Simulation summary

Sn2Ge8S2Te7Se (space group Pm)
functional: PBEsol
ΔEf: -0.18 eV/atom

HfSn3S8 (space group R-3m)
functional: PET-MAD-S 1.6 (machine-learned potential)
ΔEf: -0.82 eV/atom

ZrMoO4 (space group Cmmm)
functional: LDA
remark: doubtful: it includes the strain energy of another functional's geometry
ΔEf: -2.80 eV/atom

orthorhombic Sc₄CS₃ (space group Cmmm)
functional: r²SCAN
ΔEf: -1.88 eV/atom

LiCN4H2O (space group P-1)
functional: r²SCAN+D3(BJ)
ΔEf: -0.48 eV/atom

monoclinic ordered Co₃Al₁.₅Ga₂.₅ (space group Pm)
functional: HSE06
remark: doubtful: it includes the strain energy of another functional's geometry
ΔEf: -0.13 eV/atom

CaSiN2 (space group I-42d)
functional: MS1
remark: doubtful: it includes the strain energy of another functional's geometry
ΔEf: -1.25 eV/atom

orthorhombic AlGa₂AsSb₂ (space group C222)
functional: HSE06
ΔEf: -0.33 eV/atom

A15 AuNb₃
functional: revTPSS
remark: doubtful: it includes the strain energy of another functional's geometry
ΔEf: -0.09 eV/atom

trigonal AlGa₃PSb₃ (space group P3m1)
functional: HSE06
ΔEf: -0.29 eV/atom

hexagonal ordered PdIn₀.₅Ga₀.₅ (space group P6₃/mmc)
functional: PET-OMAD-S (machine-learned potential)
ΔEf: -0.58 eV/atom

rhombohedral GaZn₃La₄ (space group R3̄m)
functional: rVV10
remark: doubtful: it includes the strain energy of another functional's geometry
ΔEf: -0.40 eV/atom

monoclinic VZrSe₄ (space group P2₁)
functional: r²SCAN
remark: doubtful: it includes the strain energy of another functional's geometry
ΔEf: -0.98 eV/atom

ZrTi2GeO8 (space group Cmm2)
functional: PBEsol
ΔEf: -2.81 eV/atom

Pd6Au3In2Sb (space group Immm)
functional: PET-MAD-S 1.6 (machine-learned potential)
ΔEf: -0.42 eV/atom

tetragonal ZnAg₄Ca₅ (space group P4/mmm)
functional: LDA
remark: doubtful: it includes the strain energy of another functional's geometry
ΔEf: -0.29 eV/atom

monoclinic PtSnS₃Se (space group Cm), two-dimensional (2D) nanosheet, layer count 1
functional: r²SCAN-L
remark: doubtful: it includes the strain energy of another functional's geometry
ΔEf: -0.45 eV/atom

cubic Cu₃ZnS₄ (space group P4̄3m)
functional: RPA@r²SCAN
remark: doubtful: it includes the strain energy of another functional's geometry
ΔEf: -0.40 eV/atom

monoclinic InAg₂Sr₂ (space group C2/c)
functional: PET-OMat-S (machine-learned potential)
ΔEf: -0.39 eV/atom

orthorhombic ScGe (space group Pnma)
functional: r²SCAN
ΔEf: -0.90 eV/atom

CaLaInGa (space group F-43m)
functional: r²SCAN
ΔEf: -0.57 eV/atom

Hf3ZrNi4Ga2Sb2 (space group C2)
functional: SevenNet-l3i5 (machine-learned potential)
ΔEf: -0.65 eV/atom

tetragonal Al₂SiTe (space group I4̄2d)
functional: optB88-vdW
remark: doubtful: it includes the strain energy of another functional's geometry
ΔEf: -0.28 eV/atom

tetragonal Ni₃Pt₂ (space group I4/mmm)
functional: PET-OMat-S (machine-learned potential)
ΔEf: -0.02 eV/atom

rhombohedral GaZnAg₂Ca₄ (space group R3̄m)
functional: PBEsol
ΔEf: -0.30 eV/atom

monoclinic In₂Ba₃P₄ (space group C2/m)
functional: PBEsol
ΔEf: -0.80 eV/atom

trigonal CuNb₂CS₂ (space group P3m1)
functional: HSE06
remark: doubtful: it includes the strain energy of another functional's geometry
ΔEf: -0.87 eV/atom

V6WO12 (space group R-3)
functional: r²SCAN
ΔEf: -2.54 eV/atom

cubic GaZnScCa (space group F4̄3m)
functional: LDA
remark: doubtful: it includes the strain energy of another functional's geometry
ΔEf: -0.39 eV/atom

hexagonal Mn₂HfO₃ (space group P6̄2c)
functional: r²SCAN+rVV10
ΔEf: -2.23 eV/atom

rhombohedral Ru₂Mo₄NbTi (space group R3̄m)
functional: PET-OMAD-S (machine-learned potential)
ΔEf: 0.01 eV/atom

monoclinic Cu₈HgMgP₄ (space group C2/m)
functional: PET-OMAD-S (machine-learned potential)
ΔEf: -0.07 eV/atom